First-principles data

Within hybrid DFT (HSE06), SiGe [Cm] is found to have a computed Eg^dir of 1.232 eV.
Within PBE+D3, corundum-type In2O3 [R-3c] (-1.6% biaxial strain in the (0001) plane) is found to have a computed Eg^dir of 1.254 eV. In the lab, In2O3 (Ia-3) shows an optical gap of 3.75 eV (undoped).
ScPb2BiO6 [P4/mmm] (on the lattice of ScPb2NbO6) was studied in DFT (PBEsol) (remark: doubtful), where its computed Eg^dir equals 0.448 eV.
Within r2SCAN+D4, GaAlN2 [Cm] is found to have a computed Eg^dir of 3.579 eV.
Within PBE0@PBE, GePb2O6 [C2] is found to have a computed Eg^dir of 2.091 eV.
SnSe2 [Ibam] was studied in HSE06@PBE (remark: doubtful: the k-points may have missed a band edge, or a crossing of bands), where its computed Eg^dir equals 2.364 eV. In the lab, SnSe2 (phase not stated) shows a smallest direct gap of 1.97 eV (single crystal, 77 K, allowed direct transitions, n-type, optical absorption).
YSc3Al3N7 [R3m] was studied in SCAN, where its computed Eg^dir equals 1.722 eV.
MgO (under uniaxial strain of +1.5% in the [111] direction) was studied in B3LYP, where its computed Eg^dir equals 6.506 eV. In experiments on unstrained MgO (rock-salt, Fm-3m), the band gap is 8.0 eV (approximate value).
Zr2GeSiO8 [I-4] (+2% biaxial strain in (100), no Poisson relaxation) was studied in HSE06@PBE, where its computed Eg^dir equals 5.965 eV.
Sc3Al2InN6 [Pmm2] was studied in DFT (PBEsol), where its computed Eg^dir equals 0.940 eV.
Cs4KF5 [C2/m] was studied in DFT (PBEsol), where its computed Eg^dir equals 5.847 eV.
Cs2IBr [Fm-3m] (+1.6% biaxial strain in the (001) plane) was studied in GW (G0W0@PBE), where its computed Eg^dir equals 6.100 eV.
Hf3SSe5 [P3m1] (pressurized to 2 GPa) was studied in GW (G0W0@PBE), where its computed Eg^dir equals 1.857 eV.
Within GW (G0W0@PBE), marcasite-type FeSe2 (+2% biaxial strain in (010), no Poisson relaxation) is found to have a computed Eg^dir of 0.710 eV.
Within DFT (r2SCAN), ZnTiO3 [Pna21] ((001) biaxial strain, ε = +3%) is found to have a computed Eg^dir of 3.132 eV. In the lab, unstrained ZnTiO3 (R-3) shows a band gap of 3.1 eV.
Pb2SnTiO6 [R3m] (+1% biaxial strain in the (0001) plane) was studied in hybrid DFT (HSE06), where its computed Eg^dir equals 3.979 eV.